DFT results

Formula	Symmetry	Case	Functional	Remark	Result
K2CdGeSe2S2	C2	-	PBEsol	-	effective mass of electrons 0.50 mₑ
MgCoO3	R-3	-	optPBE-vdW	-	largest local magnetic moment (spin contribution) 0.689 μB
AgPdZr	I4mm	(110) surface plane, 9.8 Å slab	r²SCAN+SOC	-	workfunction 4.21 eV
AsB$_{3}$P$_{2}$	P3m1	neutral Va$_\text{As}$ defect, calculated in a cell of 24 atoms	LAK	doubtful: the moment doesn't fit the electron count, so bands are partly filled on this k-mesh	M$_{tot}$ per cell 0.713 μB; largest local magnetic moment (spin contribution) 0.266 μB